The reaction Cl* + H* → HCl(g) (recombinative desorption) at neighbouring atoms of two dimers in one row (Si-Cl and Si-H) on otherwise H-covered Si(001)-2×1, with one Sn atom in the nearest like top site that isn't bonded to the site (2.36 nm² cell) was studied in ωB97M-V//r2SCAN+rVV10 (remark: not checked against measurements), where its E_rxn to fully separated products equals 3.54 eV. Within PBE0-D3(BJ)//ωB97X-D3(BJ), the gas-phase dissociation Ru(acac)2 → Ru(acac) + acac (acac: acetylacetonato) (remark: not checked against measurements; a ground state's spin is unsure) is found to have a ΔE_diss(0 K) of 4.53 eV. polar orthorhombic (Pca21) HfO2 with La on 6.25% of the cation sites and Ta on 6.25% of the cation sites ((001) film, 0% biaxial strain, Hf28La2Ta2O64 SQS cell, single domain, axis 1 = long axis, axis 3 ∥ P (fluorite reference)) was studied in DFT-PBEsol (remark: not checked against measurements), where its elastic stiffness C44 equals 86 GPa, its elastic stiffness C55 equals 83 GPa and its elastic stiffness C66 equals 122 GPa. tetragonal LaRhSi3 (I4mm, no. 107) (r2SCAN-relaxed structure) was studied in HSE06 + Boltzmann transport with a constant mean free path (remark: the same calculation in r2SCAN missed its lab check), where its Hall carrier density at 295 K from the absolute value of the average Hall coefficient equals 6.83 ×10²² cm⁻³ and its carrier Hall mobility normalised to a mean free path of 1 nm at 295 K equals 0.521 cm² V⁻¹ s⁻¹. Within RPBE//r2SCAN+rVV10, the reaction Mg(NMe2)2* → Mg vacancy + Mg(NMe2)2(g) at a top Mg atom (originally bonded to 5 F) on MgF2 (110) surface (lateral cell area of 1.58 nm²) (remark: not checked against measurements; a state may be metastable) is found to have an etch product desorption energy of 1.35 eV. Within PBEsol ΔSCF on r2SCAN geometries, the C_i–In_Si center in elemental silicon (Si) (charge -1, atom: Si with 1 C at 1.78 Å, 3 Si at 2.32 to 2.46 Å and 1 In at 2.71 Å, 1.8 Å from the defect) (remark: such values missed their lab check; one k-point can split like atoms by about 0.3 eV; the frozen core may make Si's shifts 10 to 20% too large) is found to have a Si 2p binding energy shift with respect to the pristine bulk of -0.23 eV. thermal atomic layer deposition of NiSi2 on the silicon-terminated (111) surface of NiSi2 from Ni(1,4-diisopropyl-1,4-diazabutadiene)2 followed by SiH3Cl (doses: 10 Pa for 2 s then 100 Pa for 10 s, with 5 s purges, iPr-dad: 1,4-diisopropyl-1,4-diazabutadiene) was studied in a mean-field microkinetic model on rev-vdW-DF2 (worse than guessing on published processes) (remark: this model missed its lab check; growth from the precursor alone may be false; the model has no sink for the precursor's carbon, so any that stays limits growth; some by-products' volatility is assumed; no growth of NiSi2, with solid C favoured; that may be false, as this functional puts deposition too far uphill; not yet steady; a gap in growth may be false, as a full layer can jam in the model), where its net areal density of Ni atoms added per cycle at 300 °C equals 0.034 atoms/nm² and its net areal density of Si atoms added per cycle at 300 °C equals 0.069 atoms/nm². gaseous Mo(N2) (name: (dinitrogen)molybdenum) was studied in binary-encounter-Bethe (BEB) theory on Hartree-Fock orbitals with an ωB97M-V threshold (remark: not checked against measurements; Hartree-Fock's electronic state may differ from DFT's), where its maximum total electron-impact ionization cross section equals 8.95 Å² and its electron ionization (EI) cross-section peak energy equals 68 eV. 4H hexagonal PbZrO3 (stress-free) was studied in HSE06 on r2SCAN+rVV10 geometries (remark: not checked against measurements; the 4H hexagonal cell's phonons weren't tested), where its energy difference ΔE relative to the perovskite structure equals 285.6 meV per formula unit. a superlattice of alternating (001) layers of rock-salt MgO and CaO (repeat unit of 1 then 1 cation planes, zero applied stress, space group P4/mmm, axes a ≤ b of the pseudocubic cell) was studied in DFT-PBEsol (remark: the same calculation in PBEsol on the r2SCAN+rVV10 structure missed its lab check), where its optical dielectric constant ε_opt (E ∥ a) equals 3.72, its ε∞ along b equals 3.72 and its optical-frequency dielectric constant for E ∥ c equals 3.68. The band of the Si-O stretch of OH bonded to Si (mixed with the motion of the slab's own bonds; the higher in wavenumber of 2 such; one mode per cell) at the reacting site after the step O-H* + Hf(MeCp)2Me(OMe) → O-Hf(MeCp)2(OMe)* + CH4 on Q³ α-cristobalite SiO2(101) surface (4.9 SiOH nm⁻²) (lateral cell size 1.6 nm²) was studied in rev-vdW-DF2 (remark: the product may have lower forms), where its mean length of the bonds involved in the stretch equals 1.620 Å. Within rev-vdW-DF2, Cu(111) with adsorbed OC(O)C(O)O is found to have a nearest surface Cu distance from adsorbate O of 2.04 Å, a longest O-C bond length in the adsorbate of 1.35 Å and a r(C–C) within the adsorbate of 1.54 Å. monoclinic (P21/c) ZrO2 with La on 6.25% of the cation sites, compensating vacancies on 1.56% of the O sites and uncompensated vacancies on 3.12% of the O sites (stress-free, one quasi-random Zr30La2O61 cell) was studied in DFT-HSE06 (remark: not checked against measurements), where its pseudocubic short-axis length equals 5.161 Å, its middle pseudocubic lattice parameter equals 5.235 Å and its longest pseudocubic lattice constant equals 5.326 Å. the gas-phase dissociation Ir(allyl)(CO)2 → Ir(allyl)(CO) + CO was studied in B2GP-PLYP-D3(BJ)//ωB97X-D3(BJ) (remark: not checked against measurements), where its ΔE_diss(0 K) equals 2.62 eV. Within r2SCAN+rVV10, the reaction Ru(EtCp)2 → C14H17Ru* + H* (by C-H scission; Ru(EtCp)2 = bis(ethylcyclopentadienyl)ruthenium) at a full inhibitor layer of ethanethiol (bound by EtSH → C2H5S* + ½ H2; 6.3 per nm²) on bare (0001) face of ruthenium (lateral cell area: 1.57 nm²) (remark: not checked against measurements) is found to have a ΔE, separated reactants → adsorbed products of 1.76 eV. the reaction Sc(Me-amd)3* + H* → Sc(Me-amd)2* + HMe-amd* on Al/Sc-terminated Al3Sc(111) (HMe-amd: N,N'-dimethylacetamidine, Me-amd: N,N'-dimethylacetamidinate) was studied in rev-vdW-DF2 (remark: this method puts whole depositions too far uphill), where its ΔrE for separately adsorbed species equals 0.20 eV. Trimethoxy(propyl)silane adsorbed on bare TiN(100) slab (1.16 nm² supercell, gas pressure 10 Pa) was studied in transition-state theory on optB88-vdW//r2SCAN+rVV10 (remark: not checked against measurements; crowded by its periodic images), where its log10(equilibrium coverage) of the molecularly adsorbed species at 250 °C, as a fraction of sites and with reactions neglected equals 0.0. Within rev-vdW-DF2, the band of the O-H stretch of weakly hydrogen-bonded OH bonded to Ga (one mode per cell) on amorphous InGaZnO4 with 6.9 OH per nm² (1.2 nm² cell) (remark: not checked against measurements; one small patch, and a learned potential made the glass) is found to have an infrared intensity per cell for polarization perpendicular to the surface of 5.9 km/mol. Within PBEsol (partly with r2SCAN force constants) + T-matrix and Boltzmann transport, the Ti_Ge defect in germanium (Ge) (charge state 0, 1×10²⁰ defects per cm³) (remark: the same calculation in r2SCAN missed its lab check; from a small supercell, whose images affect the defect strongly; the host's gap nearly or wholly closes in this functional) is found to have a κL (300 K, defect mass perturbation only) of 48.4 W/m-K and a lattice thermal conductivity at room temperature with defect scattering from force-constant changes only of 25.3 W/m-K. HfCl4 adsorbed on a full inhibitor layer of benzenethiol (bound by PhSH + OH* → C6H5S* + H2O; 4.2 per nm²) on amorphous HfO2 with 6.7 OH per nm² (1.19 nm² cell) was studied in HSE06-D3(BJ)//r2SCAN+rVV10 (remark: not checked against measurements; includes a rearrangement of the surface; one patch of a glass that a learned potential made), where its E_ads of the molecule (negative = bound) equals -0.76 eV. Within HSE06-D3(BJ)//r2SCAN+rVV10, an inhibitor layer of butanethiol (bound by BuSH + NH2* → C4H9S* + NH3) on non-crystalline Si3N4 with 4.3 surface NH2 and 4.3 surface NH per square nanometer (lateral cell area: 1.16 nm²) (remark: r2SCAN+rVV10 missed its lab check on layers' densities and losses; one patch of a glass that a learned potential made; the slab has a lower form; this layer may not form) is found to have a saturated surface coverage, with filling stopped when sites run out or the energy gain per further molecule is more than 0.5 eV below that of the first of 3.4 molecules per nm². an isolated pair of neutral Ar and Zn atoms (lowest electronic state found, relative to the separate atoms) was studied in scalar-relativistic LDA (remark: not checked against measurements), where its E_int at R = 0.5 Å equals 1039.7 eV, its E_int at R = 0.6 Å equals 561.6 eV, its E_int at R = 0.7 Å equals 314.5 eV, its E_int at R = 0.8 Å equals 188.7 eV, its E_int at R = 0.9 Å equals 119.9 eV and its E_int at R = 1 Å equals 78.84 eV. Within r2SCAN + a Boltzmann size-effect model, FeSi-type PdAl ((111) single crystal, in-plane transport perpendicular to [10-1], fully diffuse surface scattering (p = 0)) (remark: not checked against measurements; its bulk resistivity comes from a calculation that missed its lab check; leaves out conduction by topological surface states) is found to have an electrical resistivity as a 5 nm thin film at 295 K of 32.2 μΩ cm, an electrical resistivity as a 10 nm thin film at 295 K of 22.8 μΩ cm and an electrical resistivity as a 20 nm thin film at 295 K of 17.7 μΩ cm. dissociative electron attachment to gas-phase ICl2 yielding ICl⁻ + Cl was studied in ωB97M-V//ωB97X-D3(BJ) (remark: not checked against measurements), where its minimum energy thermochemically required for the reaction at 0 K equals -1.66 eV. orthorhombic Ba2Cu3P4 (Ibam, no. 72) (r2SCAN-relaxed structure, c < a < b) was studied in HSE06 + Boltzmann transport with a constant mean free path (remark: the same calculation in r2SCAN missed its lab check), where its ordinary low-field Hall coefficient RH for B ∥ a at 295 K (negative for electrons) equals 8.05 ×10⁻¹⁰ m³/C, its ordinary RH at 295 K (H ∥ b, low-field limit, negative if electron-like) equals 9.90 ×10⁻¹⁰ m³/C, its weak-field ordinary Hall constant at 295 K for a c-axis field (positive if hole-like) equals 11.7 ×10⁻¹⁰ m³/C and its ordinary Hall coefficient R0 in the weak-field limit at 295 K, averaged over directions (negative for electron-like carriers) equals 9.88 ×10⁻¹⁰ m³/C. hexagonal tantalum diboride was studied in PBEsol + Boltzmann transport (remark: the same calculation in r2SCAN missed its lab check), where its electron-phonon resistivity at 373 K along [100] equals 12.6 μΩ cm, its ρph along the c axis at 373 K equals 12.2 μΩ cm and its direction-averaged phonon-limited resistivity at 373 K equals 12.5 μΩ cm. Within vdW-DF2, atomic S/Mo(110), clean surface (surface coverage 0.89 /nm²) (remark: the same calculation in r2SCAN+rVV10 missed its lab check) is found to have an E_slab+ads − E_slab − E_ads,free of -5.44 eV. Within LAK, Pd5ZnP (P4/mmm) (r2SCAN structure) is found to have an a-axis ρ₀λ figure of merit in the constant-mean-free-path approximation of 17.3 ×10⁻¹⁶ Ω m², a product of bulk resistivity and electron mean free path for current along c, with constant mean free path of 12.4 ×10⁻¹⁶ Ω m² and a ρλ product (constant mean free path, from the direction-averaged conductivity) of 15.3 ×10⁻¹⁶ Ω m². the aqueous conversion of [Ba(C2O4)(H2O)8] (tricapped trigonal prismatic, singlet, ligand bound by 1 carboxyl O) to [Ba(C2O4)(H2O)6] (dodecahedral, singlet, ligand bound by 2 carboxyl O) (balanced by liquid water; ligand, in any protonation state: oxalate) was studied in ωB97M-V/SMD//B3LYP-D4 with no outer waters (remark: not checked against measurements), where its standard-state Gibbs free energy change (25 °C) equals -5.7 kJ/mol. a perovskite superlattice with SrTiO3 and CaTiO3 layered parallel to the (110) plane (fully relaxed P42mc cell, repeat of 1 + 1 cation layers) was studied in DFT-PBEsol (remark: not checked against measurements), where its lowest optical phonon frequency at q = 0 (40-atom cell, no non-analytic correction) equals 93 cm⁻¹ and its frequency of the highest zone-center optical mode (40 atoms per cell, no LO/TO splitting) equals 805 cm⁻¹. Within r2SCAN+rVV10, polar orthorhombic (Pca21) ZrO2 with Mg on 3.12% of the cation sites and compensating vacancies on 1.56% of the O sites (zero stress, one Zr31MgO63 SQS supercell, coherent switching, oxygen moving across the cation planes, Pbcm pathway) is found to have an anion switching displacement relative to the cations (mean) of 0.707 Å and an anion effective charge Z_eff averaged over its displacement of -1.99 e. Within DD-r2SCAN + one-dimensional multiphonon theory with HSE06 coupling, the V_In defect in bixbyite indium sesquioxide (Ia-3, no. 206) (6-fold O-coordinated In site, mean distance 2.19 Å, total magnetic moment 2 μB for q = +1 and 1 μB for q = 0) (remark: the same atoms are lower as another defect; the host also self-traps holes; from an extrapolated curve; such values missed their lab check badly, and real capture can be far faster) is found to have a hole capture cross-section σp at room temperature via direct multiphonon emission, defect charge q = 0 before capture of 1.3e-15 cm².